Computed values

compound & system & method & remark & result \\
\hline
amorphous Mo36Si54O10 & melt-quenched & GGA-PBEsol & its elements have begun to separate, so it may depend on the cell's size; a learned potential made the glass & shortest O–O nearest-neighbor distance 2.24 angstrom; closest O···Mo contact 2.03 angstrom; closest O···Si contact 1.59 angstrom; shortest Mo–Mo nearest-neighbor distance 2.40 angstrom; closest Mo···Si contact 2.33 angstrom; shortest Si–Si nearest-neighbor distance 2.26 angstrom \\
amorphous gallium-zinc oxide (1:5 Ga:Zn) & Ga atom (bonded to 4 O; 2.54 Å from the defect) at interstitial H (charge +1; as a hydroxyl; nearest metals Zn at 2.4 Å, Ga at 2.5 Å, Zn at 2.6 Å, Zn at 2.6 Å and Zn at 2.8 Å) & r²SCAN & not checked against measurements; a learned potential made the glass; includes a lasting rearrangement of the glass; without the cell's charged background, about 0.2 eV higher per unit of positive charge; with the core hole its sign may differ & Ga 1s XPS binding energy shift (initial-state approximation) referenced to the mean of all Ga sites in the defect-free film 0.28 eV; initial-state gallium 1s core-electron binding energy minus that of the same atom without the defect 0.19 eV \\
the aqueous oxidation of the Si-H bond of Si(GeH3)3-H (a cluster model of SiGe) by H2O2 with NH3 & 3 further explicit waters, etchant at 1 mol/L, its parts already together, multistep oxidation & ωB97M-V/SMD//B3LYP-D4 & this method missed its lab check; probably too high, as this functional overestimates saddles with a long O-O bond & ΔG‡ at 25 °C (maximum rise in G from the reactants or any prior minimum) 121.5 kJ mol⁻¹; log10 of the Eyring rate constant per bond (s⁻¹) at 25 °C and 1 M preassociated etchant -8.5 \\
amorphous indium-gallium oxide (1:2 In:Ga) & O atom (neighbours Ga at 1.88 Å (which has 4 O), Ga at 1.99 Å (4 O), In at 2.21 Å (4 O); 5.85 Å from the defect) at an O vacancy holding one H (charge 0; as H on metal; the missing O was bonded to 4 In; nearest metals In at 2.0 Å, In at 2.3 Å, In at 2.4 Å, Ga at 3.4 Å and Ga at 3.6 Å) & r²SCAN & a learned potential made the glass; it may ionize in a larger cell; this form is never the stable one in HSE06 & s-orbital spin population in the atom's PAW sphere 0.010 electrons; p-orbital spin population in the atom's PAW sphere 0.017 electrons \\
reaction AlH3(N(CH3)3)* → AlH3* + N(CH3)3* on Al-terminated θ-CuAl2(001) precovered with 1.1 iPr-amd per nm² & 1.83 nm² cell, iPr-amd: N,N'-diisopropylacetamidinate & rev-vdW-DF2 & this method missed its lab check on clean surfaces' barriers; the clean surface's cell may differ in width & TS energy shift, covered minus clean surface, gas-referenced 0.21 eV \\
interstitial O near the interface of amorphous Al2O3 on amorphous InGaZn4O7 & 5.7 Å into the amorphous InGaZn4O7 from interface 1, bonded to 1 Ga + 2 Zn at charge +1, bonded to 3 Ga at charge -2 & HISS & one site in one model; includes a wider rearrangement of the stack; the defect moves or rebonds away from this site; not converged with the cell's size; its depth differs with its charge; the same calculation in HSE06 missed its lab check & thermodynamic transition level ε(0/-2) relative to the valence band maximum of amorphous InGaZn$_4$O$_7$ 2.11 eV \\
α-cristobalite SiO2(101) with 4.9 single silanols per nm² & band of the Hf-N stretch of NH2 bonded to Hf (mixed with the motion of the slab's own bonds; one mode per cell) at the reacting site after the step O-HfCl3* + NH3 → O-HfCl2(NH2)* + HCl (earlier: HfCl4 binds at O-H and loses Cl as HCl), 1.6 nm² cell & r2SCAN+rVV10 & the product may have lower forms & average length of the stretching bonds 2.054 angstrom; longitudinal interatomic force constant (Cartesian IFC) of the bond 16.0 eV/Å² \\
amorphous HfO2 with 6.7 F per nm² & ligand transfer F* + SiHCl(CH3)2 → Cl* + SiHF(CH3)2, which hands Cl to a top Hf atom (originally bonded to 5 F and 1 O), 1.19 nm² cell & HSE06-D3(BJ)//r2SCAN+rVV10 & r2SCAN+rVV10 missed its lab check on barriers; a higher saddle may lie on the way; a more strongly bound state lies off this path; one patch of a glass that a learned potential made; the barrier may be largely the molecule's release from another site; the surface is metastable, as it has a lower form & effective barrier including desorption, defined as the largest rise from any state to a later state 1.22 eV \\
a-In–Ga–Zn–O with cation ratio In:Ga:Zn = 3:1:1 & O atom (bonded to 2 In and 1 Ga at 1.97 to 2.28 Å), quenched, defect-free, sample ID 5 & HSE06 on r2SCAN geometries & such values missed their lab check; a learned potential made the glass & oxygen-17 quadrupolar coupling C_Q -4.27 MHz \\
zinc-blende-type AlN alloyed with Ga and Y at cation fractions of 16.7% and 16.7%, respectively & cell and ions relaxed to zero stress, single Al$_{32}$Ga$_8$Y$_8$N$_{48}$ SQS cell & LDA & not checked against measurements & a 4.496 angstrom \\
the reaction Ni(iPr-amd)2* → Ni(iPr-amd)* + iPr-amd* on Ni/Si-terminated NiSi(111) precovered with 2.6 H per nm² & 1.54 nm² cell, iPr-amd: N,N'-diisopropylacetamidinate & rev-vdW-DF2 & this method missed its lab check on clean surfaces' barriers; the layer rearranges into a higher form than its reference, and a lower one may exist & activation energy from the adsorbed reactant 0.09 eV \\
O-site N near the a-Al$_2$O$_3$/a-InGa$_3$Zn$_2$O$_8$ interface & interface 1, depth 1.2 Å into a-Al$_2$O$_3$, CN(Al) = 2, CN(Ga) = 1 & HSE06 & one site in one model; this method missed its lab check & Fermi contact coupling of 14N at the atom carrying the most spin, charge state +2 31.8 MHz \\
a-In–Ga–Zn–O with cation ratio In:Ga:Zn = 2:3:1 & O atom (bonded to 1 In, 1 Ga and 2 Zn at 1.91 to 2.19 Å), quenched, defect-free, sample ID 6 & r²SCAN & such values missed their lab check; a learned potential made the glass & oxygen-17 quadrupolar coupling C_Q 2.20 MHz; EFG asymmetry parameter η 0.74 \\
amorphous indium-gallium oxide (1:1 In:Ga) & Ga atom (bonded to 5 O; to 4 O without the defect; 2.49 Å from the defect) at interstitial H (charge +1; as a hydroxyl; nearest metals Ga at 2.5 Å, In at 2.6 Å, Ga at 2.6 Å, Ga at 2.7 Å and In at 2.8 Å) & HSE06 on r2SCAN geometries & such values missed their lab check; a learned potential made the glass; includes a lasting rearrangement of the glass & gallium-71 quadrupolar coupling C_Q 17.6 MHz \\
amorphous indium-gallium oxide (3:1 In:Ga) & In atom (bonded to 5 O; 2.84 Å from the defect) at an O vacancy (charge +2; the missing O was bonded to 3 In; nearest metals In at 2.4 Å, In at 2.6 Å, In at 2.8 Å, In at 2.8 Å and Ga at 2.9 Å) & HSE06 on r2SCAN geometries & such values missed their lab check, which had only other elements; a learned potential made the glass & C_Q (e²qQ/h) of ¹¹⁵In 283 MHz \\
ZrO$_2$ (polar orthorhombic Pca2₁) doped with Ga on 6.25% of the cation sublattice and charge-balanced by vacancies on 1.56% of O sites & lattice-matched to the polar phase's (111) plane under -1% biaxial strain, own minimum-energy orientation, cation disorder from a single Zr$_{30}$Ga$_2$O$_{63}$ SQS & HSE06 on r2SCAN+rVV10 geometries & not checked against measurements; the polar phase is strongly distorted; the best-oriented polar phase is strongly distorted & ΔE relative to the polar Pca2_1 film 0.0 meV per formula unit \\